Simulation summary

TiSi2O6 (C222) by r2SCAN -> average volume per atom 15.6 Å³/atom
ordered ZnGa0.5Al0.5 (C2/m), +1.2% biaxial strain in the (001) plane by PET-MAD-S 1.6 (machine-learned potential) -> average volume per atom 15.6 Å³/atom
TiV2W (Immm), -3% biaxial strain in the (100) plane by PBEsol -> density of states N(E) averaged over approximately EF ± 0.2 eV 1.398 states/eV per atom, Fermi-surface average of vF 3.079 10⁵ m/s, E_strain 26.58 meV/atom, mean biaxial stress (tension positive) -9.637 GPa
NOFCl2 (P21/c) by HSE06+D3(BJ) -> calculated minimum direct band gap 3.296 eV
Ga2B4N3As3 (Amm2) by rVV10 -> ΔEf 0.12 eV per atom
NaRhSe2 (R-3m) by HSE06 -> calculated minimum direct band gap 1.823 eV
Ca2HfSnPN3 (Pm) by MACE-MPA-0 (machine-learned potential) -> K0 92 GPa
TiMnIrPt (Pmmm) by MACE-MPA-0 (machine-learned potential) -> polycrystalline shear modulus in the Voigt-Reuss-Hill approximation 107.4 GPa, VRH-averaged elastic modulus E 277.1 GPa, Poisson's ratio νH in the Hill approximation 0.290, longitudinal sound speed in the polycrystalline material 5.116 km s⁻¹, aggregate shear-wave velocity VS 2.784 km s⁻¹, Debye temperature from elastic constants 377.6 K
zinc metasilicate (Ibam), -1% uniaxial strain along [001] by DD-r2SCANH -> calculated E_gap 7.82 eV
C10H10Cl2HgN6O2 (P-1), at 6 GPa by LDA -> electron band mass 3.89 m0
ordered Pb2Cu2Te0.5S0.5Se2 (P-1) by MACE-MPA-0 (machine-learned potential) -> lowest zone-centre optic mode frequency (negative when imaginary) 18.74 1/cm
BaFeSO6 (P312) by LDA -> max. atomic spin moment ms 1.634 μ_B
tetragonal CHN, at 2 GPa by PET-OMat-S+D3(BJ) (machine-learned potential) (remark: without LO-TO splitting) -> ω_max(Γ) 3109 1/cm
Ge2Bi2Te5 (Cm), -0.8% biaxial strain in the (100) plane by r2SCAN -> calculated minimum direct band gap 0.463 eV
W3MoS8 (Imm2), at 2 GPa by rev-vdW-DF2 -> directionally averaged hole effective mass (harmonic mean) 0.647 m0
Ruddlesden-Popper Ba2SnO4 (I4/mmm) by PBEsol -> elastic stiffness c33 204.6 GPa, elastic stiffness c44 42.92 GPa, Poisson's ratio νH in the Hill approximation 0.287, longitudinal sound speed in the polycrystalline material 5.226 km s⁻¹, aggregate shear-wave velocity VS 2.858 km s⁻¹, Debye temperature from elastic constants 374.9 K